Task: estimate the r²SCAN result for diffusion of the Si self-interstitial along the Σ3 (112)[1-10] symmetric tilt grain boundary in fluorite CoSi2 (remark: not checked against measurements; the defect's lowest form includes an antisite, and might come apart).
Answer: migration barrier in the easiest direction minus the bulk's, plus the segregation energy -2.25 eV

Q: What does GGA-PBEsol give for diffusion of the Si self-interstitial along the (112)[1-10] symmetric tilt grain boundary in C11b MoSi2 (remark: not checked against measurements)?
A: The migration barrier in the easiest direction minus the bulk's, plus the segregation energy is -3.38 eV.

Q: What does rev-vdW-DF2 give for diffusion of the Si vacancy along the coincidence interface of tetragonal MoSi2(110) with two sheets of graphene (4:13 surface unit cell match, twist angle 13.9°, graphene strain 2.1% and 1.8%) (remark: the same calculation in r2SCAN missed its lab check; an idealized interface)?
A: The migration barrier in the easiest direction minus the bulk's, plus the segregation energy is -1.07 eV.